First-principles data

Q: What does HSE06 on r2SCAN geometries give for an O atom (bonded to 4 In; 2.46 Å from the defect) at interstitial H (charge -1; as a hydroxyl; nearest metals Zn at 2.3 Å, In at 2.6 Å, In at 2.7 Å, In at 3.0 Å and In at 3.0 Å) in amorphous mixed oxide of indium, gallium and zinc in the atomic proportions 2:1:1 (remark: such values missed their lab check; a learned potential made the glass; it may ionize in a larger cell; metals trap two of the electrons, and in HSE06 such forms are almost never as stable as charge +1; the sign means little, as η is near 1)?
A: The ¹⁷O NMR quadrupolar coupling parameter C_Q is 3.31 MHz.

Q: What does LAK on r2SCAN geometries give for an O atom (bonded to 1 In and 2 Ga; 2.85 Å from the defect) at interstitial H (charge -1; as H on metal; nearest metals In at 1.8 Å, In at 2.0 Å, Ga at 3.0 Å, Ga at 3.0 Å and In at 3.1 Å) in non-crystalline InGaZnO₄ (remark: such values missed their lab check; a learned potential made the glass; usually not the lowest form at this charge; includes a lasting rearrangement of the glass)?
A: The ¹⁷O NMR quadrupolar coupling parameter C_Q is 4.90 MHz.

Task: estimate the DFT-r2SCAN result for an O atom (of a hydroxyl; neighbours Ga at 1.94 Å (which has 4 O), Zn at 2.04 Å (4 O); H at 0.970 Å; 0.97 Å from the defect) at interstitial H (charge +1; as a hydroxyl; nearest metals Ga at 2.5 Å, Zn at 2.5 Å, In at 3.0 Å, Ga at 3.4 Å and In at 3.4 Å) in amorphous In-Ga-Zn oxide (In:Ga:Zn = 1:4:1) (remark: such values missed their lab check; a learned potential made the glass).
Answer: ¹⁷O NMR quadrupolar coupling parameter C_Q -5.97 MHz and η_Q 0.57

Q: What does LAK on r2SCAN geometries give for an O atom (bonded to 1 In, 2 Ga and 1 Zn; 3.32 Å from the defect) at interstitial H (charge -1; as a hydroxyl; nearest metals Ga at 2.5 Å, Ga at 2.6 Å, Ga at 2.6 Å, Ga at 2.6 Å and In at 2.6 Å) in amorphous mixed oxide of indium, gallium and zinc in the atomic proportions 1:2:1 (remark: such values missed their lab check; a learned potential made the glass; metals trap two of the electrons, and in HSE06 such forms are almost never as stable as charge +1)?
A: The ¹⁷O NMR quadrupolar coupling parameter C_Q is 2.05 MHz.

Task: estimate the HSE06 on r2SCAN geometries result for an O atom (bonded to 3 Ga; 1.80 Å from the defect) at interstitial H (charge -1; as a hydroxyl; nearest metals Ga at 2.4 Å, Ga at 2.6 Å, Ga at 2.7 Å, Ga at 2.8 Å and Ga at 2.9 Å) in non-crystalline Ga₂O₃ (remark: such values missed their lab check; a learned potential made the glass; metals trap two of the electrons, and in HSE06 such forms are almost never as stable as charge +1; includes a lasting rearrangement of the glass; the sign means little, as η is near 1).
Answer: ¹⁷O NMR quadrupolar coupling parameter C_Q -4.82 MHz

Q: What does DFT-r2SCAN give for an O atom (bonded to 1 In and 2 Ga; 2.97 Å from the defect) at an O vacancy holding two H (charge +2; as one H on metal and a hydroxyl; the missing O was bonded to 2 In, 1 Ga and 1 Zn; nearest metals Ga at 1.7 Å, In at 2.2 Å, Zn at 2.6 Å, In at 2.7 Å and Ga at 3.7 Å) in amorphous mixed oxide of indium, gallium and zinc in the atomic proportions 1:3:2 (remark: such values missed their lab check; a learned potential made the glass)?
A: The ¹⁷O NMR quadrupolar coupling parameter C_Q is 4.06 MHz and the η_Q is 0.14.

Task: estimate the HSE06 on r2SCAN geometries result for an O atom (bonded to 2 In and 2 Zn; to 2 In and 1 Zn without the defect; 3.47 Å from the defect) at interstitial H (charge +1; as a hydroxyl; nearest metals Ga at 2.3 Å, Zn at 2.5 Å, In at 2.6 Å, In at 2.9 Å and Ga at 2.9 Å) in amorphous mixed oxide of indium, gallium and zinc in the atomic proportions 1:3:6 (remark: such values missed their lab check; a learned potential made the glass).
Answer: ¹⁷O NMR quadrupolar coupling parameter C_Q -2.86 MHz

Q: What does r2SCAN with semicore states give for an O atom (bonded to 1 In and 2 Zn at 1.86 to 2.02 Å) in amorphous mixed oxide of indium, gallium and zinc in the atomic proportions 4:2:3 (quenched, defect-free, sample ID 4) (remark: such values missed their lab check; a learned potential made the glass)?
A: The ¹⁷O NMR quadrupolar coupling parameter C_Q is 5.04 MHz.